Relaxed structures from a DFT study of the reaction N-SiCl3* + NH2 → N-SiCl2(NH2)* + Cl (ligand's substitution by a radical; following N-H* + SiCl4 → N-SiCl3* + HCl; the grafted Si is bonded to one NH of the surface) on β-Si3N4(0001) with 6.0 NH2 and 6.0 NH per nm²

They can include metastable forms and reference structures, such as a clean host or a free molecule. Learned potentials proposed many of the starting structures, and made any amorphous part.

A slab (Cl3H46N70Si46, net moment 1 μB), relaxed in r2SCAN+rVV10 with the first 60 atoms held:
165
Lattice="13.1581 0 0 -6.5791 11.3953 0 0 0 27.5" pbc="T T F"
H 10.907 0.976 6
H 6.859 1.361 6
H 1.971 1.461 6
H 4.328 4.775 6
H 0.28 5.159 6
H 8.55 5.26 6
H -2.251 8.573 6
H 6.859 8.958 6
H 1.971 9.058 6
H 4.546 1.866 6.36
H -0.657 2.727 6.36
H 9.268 3.005 6.359
H -2.033 5.664 6.36
H 5.922 6.525 6.36
H 2.69 6.803 6.359
H 4.546 9.463 6.36
H -0.657 10.323 6.36
H -3.89 10.602 6.359
N 8.772 0 7.197
Si 10.487 0.212 7.197
Si 7.731 1.378 7.197
Si 1.52 2.207 7.197
N -0.203 2.392 7.197
N 4.609 2.426 7.197
N 8.752 2.779 7.197
N 2.193 3.798 7.197
Si 3.908 4.011 7.197
Si 1.152 5.177 7.197
Si 8.099 6.006 7.197
N -1.97 6.225 7.197
N 6.376 6.19 7.197
N 2.173 6.577 7.197
N -4.386 7.597 7.197
Si -2.672 7.809 7.197
Si 7.731 8.975 7.197
Si 1.52 9.804 7.197
N -0.203 9.989 7.197
N 4.609 10.023 7.197
N -4.406 10.375 7.197
N 4.386 0 8.649
N 10.985 1.02 8.649
N 1.97 1.372 8.649
N 6.782 1.406 8.649
Si 5.059 1.591 8.649
Si -1.152 2.42 8.649
Si 9.251 3.586 8.649
N -2.193 3.798 8.649
N 4.406 4.818 8.649
N 0.203 5.205 8.649
N 8.549 5.171 8.649
Si -1.52 5.39 8.649
Si 5.427 6.218 8.649
Si 2.672 7.384 8.649
N 4.386 7.597 8.649
N -2.173 8.617 8.649
N 1.97 8.969 8.649
N 6.782 9.003 8.649
Si 5.059 9.188 8.649
Si -1.152 10.017 8.649
Si -3.908 11.183 8.649
Si 10.491 0.201 10.106
Si 7.741 1.384 10.101
Si 1.508 2.211 10.105
N -0.22 2.39 10.095
N 4.612 2.414 10.087
N 8.762 2.791 10.093
N 2.191 3.801 10.112
Si 3.91 4.001 10.106
Si 1.159 5.189 10.105
Si 8.086 6.007 10.105
N -1.964 6.211 10.093
N 6.359 6.19 10.095
N 2.179 6.596 10.099
N -4.388 7.598 10.119
Si -2.668 7.799 10.106
Si 7.735 8.986 10.108
Si 1.511 9.801 10.119
N -0.217 9.986 10.095
N 4.616 10.007 10.1
N -4.402 10.389 10.094
N 2.195 11.392 10.112
N 6.793 1.411 11.538
Si 5.072 1.579 11.548
N 0.213 5.206 11.547
N 10.98 1.004 11.553
N 1.961 1.384 11.551
Si -1.163 2.406 11.567
Si 9.249 3.599 11.564
N 10.965 3.795 11.644
N 4.399 4.803 11.553
N 8.543 5.18 11.551
Si -1.507 5.38 11.559
Si 5.411 6.203 11.565
Si 2.669 7.404 11.572
N -2.174 8.603 11.554
N 1.952 8.982 11.586
N 6.796 9.011 11.558
Si 5.073 9.182 11.573
Si -1.166 10.01 11.561
Si -3.911 11.202 11.56
N -2.197 11.393 11.627
N 4.387 7.596 11.65
N -0.144 2.407 12.929
N 4.557 2.458 12.897
N 8.735 2.727 12.929
N 6.437 6.214 12.922
N -2.019 6.258 12.923
N 2.169 6.5 12.924
N -0.164 10.028 12.929
N 4.557 10.063 12.938
N -4.419 10.329 12.928
Si 10.465 0.241 13.043
Si 7.7 1.365 13.034
Si 1.551 2.209 13.039
Si 1.129 5.142 13.033
Si 8.129 6.01 13.029
Si -2.675 7.832 13.038
Si 7.725 8.96 13.039
N 8.762 0.012 13.148
Si 3.9 4.022 13.052
Si 1.528 9.825 13.086
N 2.195 3.8 13.159
N -4.379 7.601 13.17
H 9.46 2.707 13.648
H -2.375 5.63 13.642
H 4.313 1.845 13.669
H -0.507 3.022 13.659
H 2.808 6.577 13.713
H 6.056 6.807 13.657
H 4.317 9.457 13.719
H -3.72 10.373 13.666
H -0.563 10.6 13.672
H 1.667 7.953 14.305
N 10.897 1.146 14.43
N 6.68 1.322 14.402
N 2.1 1.393 14.444
N 0.11 5.062 14.413
N 8.683 5.186 14.431
N -2.23 8.709 14.446
N 6.756 8.889 14.442
N 4.432 4.725 14.494
H -0.521 5.843 14.531
N 1.905 8.925 14.496
H 11.874 1.3 14.622
H 6.11 2.124 14.623
H 8.36 4.249 14.618
H 5.395 4.991 14.613
H 1.715 0.493 14.687
H -1.255 8.834 14.679
H 6.094 9.602 14.7
H 7.114 0.928 15.232
H 3.823 5.192 15.155
H 10.399 0.848 15.265
H 2.216 1.978 15.26
H 0.662 4.978 15.261
H 8.725 5.734 15.278
H 7.137 8.438 15.26
H -2.76 8.48 15.276
Si 2.212 9.029 16.197
Cl 2.423 6.626 16.27
Cl 2.028 11.229 16.485
Cl 4.278 9.126 16.627
N 0.992 8.787 17.363
H 0.896 7.888 17.802
H 0.719 9.561 17.946

A slab (Cl3H46N70Si46, net moment 1 μB), relaxed in r2SCAN+rVV10 with the first 60 atoms held:
165
Lattice="13.1581 0 0 -6.5791 11.3953 0 0 0 27.5" pbc="T T F"
H 10.907 0.976 6
H 6.859 1.361 6
H 1.971 1.461 6
H 4.328 4.775 6
H 0.28 5.159 6
H 8.55 5.26 6
H -2.251 8.573 6
H 6.859 8.958 6
H 1.971 9.058 6
H 4.546 1.866 6.36
H -0.657 2.727 6.36
H 9.268 3.005 6.359
H -2.033 5.664 6.36
H 5.922 6.525 6.36
H 2.69 6.803 6.359
H 4.546 9.463 6.36
H -0.657 10.323 6.36
H -3.89 10.602 6.359
N 8.772 0 7.197
Si 10.487 0.212 7.197
Si 7.731 1.378 7.197
Si 1.52 2.207 7.197
N -0.203 2.392 7.197
N 4.609 2.426 7.197
N 8.752 2.779 7.197
N 2.193 3.798 7.197
Si 3.908 4.011 7.197
Si 1.152 5.177 7.197
Si 8.099 6.006 7.197
N -1.97 6.225 7.197
N 6.376 6.19 7.197
N 2.173 6.577 7.197
N -4.386 7.597 7.197
Si -2.672 7.809 7.197
Si 7.731 8.975 7.197
Si 1.52 9.804 7.197
N -0.203 9.989 7.197
N 4.609 10.023 7.197
N -4.406 10.375 7.197
N 4.386 0 8.649
N 10.985 1.02 8.649
N 1.97 1.372 8.649
N 6.782 1.406 8.649
Si 5.059 1.591 8.649
Si -1.152 2.42 8.649
Si 9.251 3.586 8.649
N -2.193 3.798 8.649
N 4.406 4.818 8.649
N 0.203 5.205 8.649
N 8.549 5.171 8.649
Si -1.52 5.39 8.649
Si 5.427 6.218 8.649
Si 2.672 7.384 8.649
N 4.386 7.597 8.649
N -2.173 8.617 8.649
N 1.97 8.969 8.649
N 6.782 9.003 8.649
Si 5.059 9.188 8.649
Si -1.152 10.017 8.649
Si -3.908 11.183 8.649
Si 10.491 0.202 10.103
Si 7.739 1.386 10.108
Si 1.508 2.21 10.104
N -0.218 2.396 10.092
N 4.62 2.411 10.097
N 8.759 2.792 10.096
N 2.195 3.798 10.116
Si 3.914 3.998 10.107
Si 1.159 5.186 10.105
Si 8.086 6.006 10.105
N -1.961 6.214 10.096
N 6.359 6.188 10.095
N 2.18 6.591 10.093
N 8.77 7.596 10.113
Si -2.669 7.8 10.103
Si 7.735 8.985 10.106
Si 1.51 9.803 10.111
N -0.218 9.989 10.096
N 4.615 10.009 10.096
N -4.401 10.388 10.093
N 2.194 11.394 10.115
N 10.98 1.017 11.542
N 1.961 1.379 11.55
N -2.188 8.614 11.544
N 4.383 -0.001 11.645
N 6.798 1.397 11.556
Si 5.079 1.581 11.566
Si -1.166 2.419 11.559
Si 9.244 3.599 11.569
N 4.406 4.8 11.554
N 0.217 5.204 11.552
N 8.539 5.178 11.551
Si -1.504 5.393 11.57
Si 5.415 6.203 11.565
Si 2.674 7.401 11.56
N 4.39 7.596 11.647
N 1.967 8.98 11.561
N 6.791 9.008 11.552
Si 5.07 9.185 11.57
Si -1.164 10.009 11.564
Si -3.912 11.196 11.562
N -2.196 3.806 11.651
N -0.141 2.429 12.918
N 4.593 2.467 12.934
N 8.724 2.725 12.933
N 6.429 6.196 12.931
N -1.988 6.292 12.933
N 2.182 6.494 12.915
N -0.141 9.997 12.921
N 4.573 10.079 12.93
N -4.434 10.328 12.929
Si 10.477 0.256 13.034
Si 1.55 2.202 13.03
Si 3.905 4.026 13.043
Si 1.142 5.141 13.03
Si 8.125 6.005 13.031
Si -2.692 7.847 13.03
Si 7.709 8.956 13.037
Si 7.713 1.346 13.052
N 8.764 7.598 13.144
Si 1.557 9.806 13.061
N 2.203 3.788 13.163
N 2.201 11.393 13.165
H -0.503 3.057 13.636
H 2.91 6.493 13.63
H 6.064 6.826 13.646
H 4.3 1.844 13.683
H 9.453 2.709 13.65
H -2.257 5.675 13.696
H 4.324 9.492 13.724
H -3.713 10.339 13.651
H -0.577 10.444 13.723
H 1.684 7.917 14.211
N 10.893 1.233 14.384
N 2.09 1.38 14.438
N 4.333 4.898 14.443
N 0.163 5.084 14.442
N 8.685 5.193 14.434
N -2.311 8.781 14.417
N 1.994 8.868 14.417
N 6.743 8.856 14.442
N 6.762 1.264 14.469
H 11.88 1.399 14.521
H 1.722 0.464 14.647
H 8.367 4.259 14.642
H 5.283 5.139 14.668
H -0.328 5.931 14.702
H 6.063 9.543 14.729
H 6.169 2.025 14.759
H -1.362 8.756 14.777
H 10.513 0.83 15.235
H 3.723 4.929 15.244
H 7.146 8.403 15.249
H -2.923 8.578 15.198
H 7.155 0.753 15.252
H 2.145 1.949 15.271
H 0.68 4.775 15.257
H 8.787 5.749 15.27
Si 2.065 9.003 16.138
Cl 4.096 10.034 16.25
Cl 0.014 7.95 16.434
Cl 2.977 7.243 16.885
N 1.403 10.357 16.961
H 2.04 10.965 17.45
H 0.537 10.216 17.457

A slab (Cl3H46N70Si46, net moment 1 μB), relaxed in r2SCAN+rVV10 with the first 60 atoms held:
165
Lattice="13.1581 0 0 -6.5791 11.3953 0 0 0 27.5" pbc="T T F"
H 10.907 0.976 6
H 6.859 1.361 6
H 1.971 1.461 6
H 4.328 4.775 6
H 0.28 5.159 6
H 8.55 5.26 6
H -2.251 8.573 6
H 6.859 8.958 6
H 1.971 9.058 6
H 4.546 1.866 6.36
H -0.657 2.727 6.36
H 9.268 3.005 6.359
H -2.033 5.664 6.36
H 5.922 6.525 6.36
H 2.69 6.803 6.359
H 4.546 9.463 6.36
H -0.657 10.323 6.36
H -3.89 10.602 6.359
N 8.772 0 7.197
Si 10.487 0.212 7.197
Si 7.731 1.378 7.197
Si 1.52 2.207 7.197
N -0.203 2.392 7.197
N 4.609 2.426 7.197
N 8.752 2.779 7.197
N 2.193 3.798 7.197
Si 3.908 4.011 7.197
Si 1.152 5.177 7.197
Si 8.099 6.006 7.197
N -1.97 6.225 7.197
N 6.376 6.19 7.197
N 2.173 6.577 7.197
N -4.386 7.597 7.197
Si -2.672 7.809 7.197
Si 7.731 8.975 7.197
Si 1.52 9.804 7.197
N -0.203 9.989 7.197
N 4.609 10.023 7.197
N -4.406 10.375 7.197
N 4.386 0 8.649
N 10.985 1.02 8.649
N 1.97 1.372 8.649
N 6.782 1.406 8.649
Si 5.059 1.591 8.649
Si -1.152 2.42 8.649
Si 9.251 3.586 8.649
N -2.193 3.798 8.649
N 4.406 4.818 8.649
N 0.203 5.205 8.649
N 8.549 5.171 8.649
Si -1.52 5.39 8.649
Si 5.427 6.218 8.649
Si 2.672 7.384 8.649
N 4.386 7.597 8.649
N -2.173 8.617 8.649
N 1.97 8.969 8.649
N 6.782 9.003 8.649
Si 5.059 9.188 8.649
Si -1.152 10.017 8.649
Si -3.908 11.183 8.649
Si 10.491 0.202 10.104
Si 7.739 1.386 10.106
Si 1.508 2.209 10.104
N -0.219 2.392 10.093
N 4.62 2.412 10.096
N 8.76 2.791 10.094
N 2.195 3.797 10.115
Si 3.914 3.998 10.105
Si 1.16 5.185 10.104
Si 8.086 6.006 10.105
N -1.961 6.214 10.097
N 6.359 6.188 10.095
N 2.179 6.593 10.095
N 8.769 7.596 10.112
Si -2.67 7.8 10.103
Si 7.735 8.985 10.105
Si 1.51 9.803 10.113
N -0.217 9.988 10.097
N 4.615 10.009 10.097
N -4.401 10.388 10.093
N 2.194 11.393 10.116
N 10.976 1.015 11.546
N 1.96 1.377 11.549
N 0.217 5.197 11.548
N -2.189 8.614 11.545
N 4.383 0 11.644
N 6.798 1.398 11.552
Si 5.079 1.581 11.564
Si -1.167 2.416 11.56
Si 9.248 3.599 11.566
N -2.193 3.805 11.65
N 4.402 4.802 11.552
N 8.541 5.178 11.55
Si -1.502 5.391 11.568
Si 5.414 6.204 11.565
Si 2.67 7.401 11.564
N 1.966 8.983 11.568
N 6.79 9.006 11.552
Si 5.069 9.184 11.57
Si -1.164 10.009 11.565
Si -3.911 11.196 11.561
N 4.387 7.595 11.651
N -0.144 2.417 12.92
N 4.585 2.47 12.926
N 8.731 2.722 12.927
N 6.431 6.194 12.93
N -1.977 6.293 12.932
N 2.168 6.495 12.916
N -0.144 9.996 12.924
N 4.571 10.078 12.93
N -4.43 10.325 12.928
Si 10.473 0.253 13.04
Si 7.711 1.35 13.048
Si 1.547 2.197 13.03
Si 3.899 4.028 13.036
Si 1.137 5.136 13.028
Si 8.129 6.003 13.031
Si -2.687 7.845 13.033
Si 7.714 8.953 13.032
N 8.769 7.595 13.142
Si 1.553 9.806 13.072
N 2.199 3.784 13.162
N 2.195 11.393 13.176
H -0.516 3.032 13.644
H 2.88 6.514 13.646
H 6.069 6.824 13.645
H 4.305 1.846 13.68
H 9.452 2.716 13.651
H -2.209 5.681 13.709
H 4.338 9.494 13.732
H -3.71 10.341 13.651
H -0.593 10.414 13.734
H 1.595 7.929 14.237
N 10.888 1.218 14.399
N 6.737 1.309 14.447
N 2.088 1.375 14.438
N 4.328 4.911 14.436
N 0.156 5.064 14.437
N 8.681 5.19 14.435
N -2.303 8.771 14.424
N 6.753 8.848 14.441
N 1.965 8.86 14.435
H 1.723 0.458 14.647
H 11.875 1.363 14.561
H 8.364 4.258 14.649
H 6.157 2.091 14.701
H 5.286 5.125 14.657
H -0.288 5.921 14.749
H 6.071 9.533 14.731
H -1.359 8.726 14.799
H 10.472 0.841 15.245
H 0.655 4.682 15.232
H 7.177 8.412 15.246
H -2.93 8.587 15.198
H 7.118 0.831 15.255
H 2.155 1.941 15.272
H 3.739 4.873 15.253
H 8.812 5.746 15.267
Si 2.088 8.945 16.159
Cl 4.127 9.938 16.217
Cl 0.033 7.819 16.422
N 2.762 7.625 17.013
Cl 1.217 10.66 17.015
H 3.663 7.748 17.443
H 2.139 7.032 17.537

A slab (Cl2H46N70Si46), relaxed in r2SCAN+rVV10 with the first 60 atoms held:
164
Lattice="13.1581 0 0 -6.5791 11.3953 0 0 0 27.5" pbc="T T F"
H 10.907 0.976 6
H 6.859 1.361 6
H 1.971 1.461 6
H 4.328 4.775 6
H 0.28 5.159 6
H 8.55 5.26 6
H -2.251 8.573 6
H 6.859 8.958 6
H 1.971 9.058 6
H 4.546 1.866 6.36
H -0.657 2.727 6.36
H 9.268 3.005 6.359
H -2.033 5.664 6.36
H 5.922 6.525 6.36
H 2.69 6.803 6.359
H 4.546 9.463 6.36
H -0.657 10.323 6.36
H -3.89 10.602 6.359
N 8.772 0 7.197
Si 10.487 0.212 7.197
Si 7.731 1.378 7.197
Si 1.52 2.207 7.197
N -0.203 2.392 7.197
N 4.609 2.426 7.197
N 8.752 2.779 7.197
N 2.193 3.798 7.197
Si 3.908 4.011 7.197
Si 1.152 5.177 7.197
Si 8.099 6.006 7.197
N -1.97 6.225 7.197
N 6.376 6.19 7.197
N 2.173 6.577 7.197
N -4.386 7.597 7.197
Si -2.672 7.809 7.197
Si 7.731 8.975 7.197
Si 1.52 9.804 7.197
N -0.203 9.989 7.197
N 4.609 10.023 7.197
N -4.406 10.375 7.197
N 4.386 0 8.649
N 10.985 1.02 8.649
N 1.97 1.372 8.649
N 6.782 1.406 8.649
Si 5.059 1.591 8.649
Si -1.152 2.42 8.649
Si 9.251 3.586 8.649
N -2.193 3.798 8.649
N 4.406 4.818 8.649
N 0.203 5.205 8.649
N 8.549 5.171 8.649
Si -1.52 5.39 8.649
Si 5.427 6.218 8.649
Si 2.672 7.384 8.649
N 4.386 7.597 8.649
N -2.173 8.617 8.649
N 1.97 8.969 8.649
N 6.782 9.003 8.649
Si 5.059 9.188 8.649
Si -1.152 10.017 8.649
Si -3.908 11.183 8.649
Si 10.492 0.201 10.103
Si 7.738 1.39 10.103
Si 1.505 2.208 10.102
N -0.22 2.392 10.095
N 4.618 2.414 10.095
N 8.761 2.791 10.094
N 2.192 3.799 10.13
Si 3.914 3.999 10.102
Si 1.158 5.188 10.102
Si 8.086 6.007 10.102
N -1.962 6.212 10.094
N 6.361 6.191 10.094
N 2.182 6.59 10.094
N -4.386 7.597 10.132
Si -2.665 7.798 10.102
Si 7.738 8.987 10.103
Si 1.504 9.802 10.103
N -0.22 9.988 10.094
N 4.616 10.009 10.097
N -4.399 10.39 10.095
N 2.192 11.392 10.135
N 4.382 0.005 11.644
N 10.988 1.002 11.557
N 1.951 1.378 11.556
N 6.797 1.42 11.556
Si 5.078 1.589 11.556
Si -1.164 2.407 11.558
Si 9.246 3.601 11.557
N -2.193 3.798 11.647
N 4.411 4.801 11.555
N 0.216 5.226 11.557
N 8.531 5.175 11.556
Si -1.506 5.385 11.556
Si 5.42 6.205 11.556
Si 2.674 7.397 11.552
N 4.39 7.598 11.65
N -2.168 8.601 11.556
N 1.942 8.966 11.565
N 6.797 9.017 11.558
Si 5.078 9.186 11.557
Si -1.17 10.011 11.551
Si -3.914 11.201 11.556
N -0.155 2.426 12.936
N 4.571 2.454 12.939
N 8.751 2.727 12.938
N -2.023 6.25 12.934
N 6.424 6.218 12.937
N 2.201 6.51 12.944
N -0.166 10.043 12.932
N 4.559 10.055 12.936
N -4.404 10.324 12.938
Si 10.475 0.235 13.027
Si 7.718 1.37 13.026
Si 1.539 2.209 13.021
Si 3.902 4.021 13.019
Si 1.143 5.154 13.02
Si 8.119 6.007 13.021
Si -2.684 7.824 13.018
Si 7.724 8.962 13.024
Si 1.523 9.825 13.013
N 8.77 0.001 13.189
N 2.197 3.799 13.179
N -4.387 7.598 13.185
H 4.175 1.823 13.634
H 9.505 2.68 13.624
H -0.497 3.095 13.625
H -2.437 5.617 13.619
H 3.005 6.37 13.563
H 6.082 6.895 13.619
H -3.656 10.293 13.629
H -0.505 10.737 13.598
H 4.251 9.425 13.67
H 1.884 7.878 14.148
N 10.908 1.149 14.422
N 6.728 1.289 14.433
N 2.098 1.381 14.431
N 4.328 4.942 14.416
N 0.141 5.101 14.423
N 8.68 5.178 14.427
N -2.217 8.718 14.426
N 1.938 8.875 14.406
N 6.726 8.89 14.431
H -0.525 5.854 14.528
H -1.224 8.888 14.513
H 1.772 0.435 14.573
H 11.888 1.354 14.553
H 6.097 2.051 14.627
H 8.375 4.225 14.568
H 5.302 5.156 14.574
H 6.09 9.651 14.619
H 10.491 0.808 15.278
H 7.208 0.955 15.26
H 2.032 1.923 15.281
H 3.851 4.695 15.271
H 0.658 4.969 15.283
H 8.633 5.712 15.283
H -2.6 8.347 15.286
H 7.201 8.602 15.274
Si 2.065 9.17 16.043
H 0.036 10.326 16.329
N 1.011 10.387 16.589
Cl 3.927 9.803 16.692
Cl 1.806 7.344 16.994
H 1.112 10.736 17.53

A slab (Cl2H46N70Si46), relaxed in r2SCAN+rVV10 with the first 60 atoms held:
164
Lattice="13.1581 0 0 -6.5791 11.3953 0 0 0 27.5" pbc="T T F"
H 10.907 0.976 6
H 6.859 1.361 6
H 1.971 1.461 6
H 4.328 4.775 6
H 0.28 5.159 6
H 8.55 5.26 6
H -2.251 8.573 6
H 6.859 8.958 6
H 1.971 9.058 6
H 4.546 1.866 6.36
H -0.657 2.727 6.36
H 9.268 3.005 6.359
H -2.033 5.664 6.36
H 5.922 6.525 6.36
H 2.69 6.803 6.359
H 4.546 9.463 6.36
H -0.657 10.323 6.36
H -3.89 10.602 6.359
N 8.772 0 7.197
Si 10.487 0.212 7.197
Si 7.731 1.378 7.197
Si 1.52 2.207 7.197
N -0.203 2.392 7.197
N 4.609 2.426 7.197
N 8.752 2.779 7.197
N 2.193 3.798 7.197
Si 3.908 4.011 7.197
Si 1.152 5.177 7.197
Si 8.099 6.006 7.197
N -1.97 6.225 7.197
N 6.376 6.19 7.197
N 2.173 6.577 7.197
N -4.386 7.597 7.197
Si -2.672 7.809 7.197
Si 7.731 8.975 7.197
Si 1.52 9.804 7.197
N -0.203 9.989 7.197
N 4.609 10.023 7.197
N -4.406 10.375 7.197
N 4.386 0 8.649
N 10.985 1.02 8.649
N 1.97 1.372 8.649
N 6.782 1.406 8.649
Si 5.059 1.591 8.649
Si -1.152 2.42 8.649
Si 9.251 3.586 8.649
N -2.193 3.798 8.649
N 4.406 4.818 8.649
N 0.203 5.205 8.649
N 8.549 5.171 8.649
Si -1.52 5.39 8.649
Si 5.427 6.218 8.649
Si 2.672 7.384 8.649
N 4.386 7.597 8.649
N -2.173 8.617 8.649
N 1.97 8.969 8.649
N 6.782 9.003 8.649
Si 5.059 9.188 8.649
Si -1.152 10.017 8.649
Si -3.908 11.183 8.649
N 8.771 -0.001 10.137
Si 10.494 0.201 10.104
Si 7.737 1.391 10.104
Si 1.506 2.209 10.102
N -0.219 2.393 10.094
N 4.618 2.413 10.095
N 8.76 2.792 10.095
N 2.194 3.799 10.131
Si 3.915 3.999 10.102
Si 1.159 5.188 10.102
Si 8.086 6.006 10.102
N -1.961 6.213 10.094
N 6.361 6.189 10.094
N 2.184 6.589 10.093
N -4.386 7.597 10.129
Si -2.665 7.798 10.103
Si 7.737 8.987 10.103
Si 1.505 9.804 10.101
N -0.219 9.99 10.093
N 4.615 10.009 10.097
N -4.401 10.39 10.094
Si 2.675 7.397 11.55
Si -1.171 10.009 11.549
N 4.38 0.003 11.643
N 10.991 1.002 11.559
N 1.95 1.379 11.556
N 6.794 1.423 11.562
Si 5.072 1.586 11.556
Si -1.163 2.41 11.557
Si 9.251 3.605 11.556
N -2.19 3.802 11.646
N 4.417 4.796 11.558
N 0.219 5.225 11.557
N 8.533 5.176 11.556
Si -1.502 5.39 11.558
Si 5.422 6.203 11.557
N 4.391 7.595 11.648
N -2.169 8.602 11.555
N 1.946 8.967 11.558
N 6.796 9.017 11.558
Si 5.077 9.184 11.559
Si -3.918 11.2 11.556
N -0.155 2.43 12.936
N 4.563 2.442 12.947
N 8.767 2.723 12.937
N 6.428 6.218 12.938
N -2.013 6.258 12.936
N 2.204 6.508 12.941
N -0.16 10.044 12.922
N 4.558 10.05 12.938
N -4.41 10.327 12.939
Si 10.483 0.233 13.03
Si 7.73 1.369 13.02
Si 1.536 2.21 13.021
Si 3.903 4.018 13.021
Si 1.145 5.156 13.021
Si 8.124 6.01 13.021
Si -2.677 7.831 13.026
Si 7.722 8.962 13.025
Si 1.529 9.821 13.008
N 8.774 0.001 13.195
N 2.198 3.797 13.178
N -4.383 7.602 13.182
H 4.118 1.812 13.614
H 9.528 2.671 13.615
H -0.495 3.103 13.623
H -2.413 5.627 13.629
H 3.005 6.378 13.565
H 6.087 6.894 13.62
H -3.656 10.29 13.624
H -0.537 10.674 13.625
H 4.223 9.422 13.664
H 1.89 7.885 14.153
N 10.918 1.145 14.425
N 2.102 1.382 14.428
N 4.334 4.937 14.417
N 0.148 5.102 14.426
N 8.69 5.181 14.424
N -2.245 8.732 14.433
N 1.966 8.883 14.394
N 6.725 8.885 14.433
N 6.758 1.349 14.465
H 11.898 1.364 14.537
H 6.042 2.067 14.486
H 1.78 0.436 14.577
H 8.39 4.228 14.568
H 5.306 5.156 14.572
H -0.503 5.865 14.551
H -1.271 8.906 14.638
H 6.082 9.639 14.623
H 10.535 0.768 15.283
H 7.353 1.446 15.282
H 2.052 1.926 15.278
H 3.861 4.688 15.273
H 0.664 4.943 15.281
H 8.668 5.715 15.281
H -2.735 8.457 15.272
H 7.202 8.594 15.274
H 0.183 10.902 15.729
Si 1.813 9.214 16.03
N 0.482 10.193 16.392
Cl 3.571 10.027 16.803
Cl 1.623 7.438 17.061
H 0.305 10.485 17.341

A slab (Cl2H46N70Si46), relaxed in r2SCAN+rVV10 with the first 60 atoms held:
164
Lattice="13.1581 0 0 -6.5791 11.3953 0 0 0 27.5" pbc="T T F"
H 10.907 0.976 6
H 6.859 1.361 6
H 1.971 1.461 6
H 4.328 4.775 6
H 0.28 5.159 6
H 8.55 5.26 6
H -2.251 8.573 6
H 6.859 8.958 6
H 1.971 9.058 6
H 4.546 1.866 6.36
H -0.657 2.727 6.36
H 9.268 3.005 6.359
H -2.033 5.664 6.36
H 5.922 6.525 6.36
H 2.69 6.803 6.359
H 4.546 9.463 6.36
H -0.657 10.323 6.36
H -3.89 10.602 6.359
N 8.772 0 7.197
Si 10.487 0.212 7.197
Si 7.731 1.378 7.197
Si 1.52 2.207 7.197
N -0.203 2.392 7.197
N 4.609 2.426 7.197
N 8.752 2.779 7.197
N 2.193 3.798 7.197
Si 3.908 4.011 7.197
Si 1.152 5.177 7.197
Si 8.099 6.006 7.197
N -1.97 6.225 7.197
N 6.376 6.19 7.197
N 2.173 6.577 7.197
N -4.386 7.597 7.197
Si -2.672 7.809 7.197
Si 7.731 8.975 7.197
Si 1.52 9.804 7.197
N -0.203 9.989 7.197
N 4.609 10.023 7.197
N -4.406 10.375 7.197
N 4.386 0 8.649
N 10.985 1.02 8.649
N 1.97 1.372 8.649
N 6.782 1.406 8.649
Si 5.059 1.591 8.649
Si -1.152 2.42 8.649
Si 9.251 3.586 8.649
N -2.193 3.798 8.649
N 4.406 4.818 8.649
N 0.203 5.205 8.649
N 8.549 5.171 8.649
Si -1.52 5.39 8.649
Si 5.427 6.218 8.649
Si 2.672 7.384 8.649
N 4.386 7.597 8.649
N -2.173 8.617 8.649
N 1.97 8.969 8.649
N 6.782 9.003 8.649
Si 5.059 9.188 8.649
Si -1.152 10.017 8.649
Si -3.908 11.183 8.649
Si 10.492 0.201 10.102
Si 7.737 1.39 10.105
Si 1.505 2.207 10.103
N -0.219 2.394 10.095
N 4.619 2.413 10.097
N 8.759 2.792 10.095
N 2.193 3.799 10.133
Si 3.915 3.998 10.102
Si 1.157 5.187 10.102
Si 8.087 6.006 10.103
N -1.962 6.212 10.094
N 6.361 6.19 10.094
N 2.183 6.588 10.091
N -4.386 7.597 10.13
Si -2.665 7.798 10.103
Si 7.738 8.987 10.102
Si 1.504 9.803 10.103
N -0.22 9.988 10.096
N 4.616 10.01 10.096
N -4.4 10.389 10.095
N 2.192 11.393 10.135
Si 2.677 7.399 11.543
N 4.384 0.001 11.648
N 10.99 1.003 11.554
N 1.952 1.376 11.557
N 6.797 1.418 11.56
Si 5.079 1.585 11.559
Si -1.165 2.411 11.556
Si 9.243 3.6 11.559
N 10.962 3.8 11.648
N 4.413 4.803 11.557
N 0.214 5.223 11.556
N 8.528 5.174 11.557
Si -1.509 5.387 11.557
Si 5.422 6.207 11.555
N 4.391 7.599 11.649
N -2.17 8.601 11.556
N 1.947 8.966 11.56
N 6.795 9.017 11.556
Si 5.078 9.189 11.557
Si -1.166 10.006 11.557
Si -3.914 11.198 11.557
N -0.153 2.434 12.932
N 4.571 2.451 12.944
N 8.748 2.724 12.94
N 6.42 6.217 12.942
N -2.02 6.254 12.936
N 2.208 6.497 12.927
N -0.159 10.028 12.936
N 4.564 10.059 12.937
N -4.408 10.324 12.94
Si 10.479 0.239 13.025
Si 7.72 1.363 13.031
Si 1.538 2.207 13.021
Si 3.901 4.018 13.014
Si 1.142 5.15 13.017
Si 8.118 6.006 13.023
Si -2.685 7.827 13.023
Si 7.722 8.961 13.022
Si 1.53 9.821 13.016
N 2.199 3.795 13.18
N 8.767 7.597 13.181
N 2.196 11.393 13.192
H 4.158 1.818 13.629
H 9.505 2.68 13.623
H -0.497 3.097 13.625
H -2.425 5.622 13.626
H 3.007 6.367 13.553
H 6.087 6.903 13.618
H -3.648 10.274 13.62
H -0.509 10.688 13.63
H 4.223 9.428 13.656
H 1.844 7.855 14.043
N 10.917 1.167 14.407
N 6.733 1.275 14.441
N 2.096 1.379 14.43
N 4.337 4.928 14.434
N 0.153 5.119 14.43
N 8.678 5.177 14.428
N -2.257 8.735 14.424
N 1.98 8.835 14.366
N 6.718 8.89 14.432
H 11.895 1.375 14.54
H 5.327 5.115 14.537
H -0.507 5.879 14.525
H 1.791 0.425 14.559
H 6.073 2.015 14.624
H 8.378 4.225 14.576
H -1.283 8.935 14.596
H 6.094 9.666 14.601
H 10.486 0.849 15.263
H 7.201 0.967 15.281
H 2.011 1.911 15.284
H 3.965 4.507 15.277
H 0.693 5.025 15.281
H 8.66 5.715 15.283
H -2.714 8.439 15.276
H 7.223 8.648 15.275
Si 1.994 8.843 16.035
H 3.214 6.843 16.087
N 2.439 7.291 16.561
Cl 3.238 10.336 16.768
Cl 0.187 9.278 16.94
H 2.44 7.079 17.547
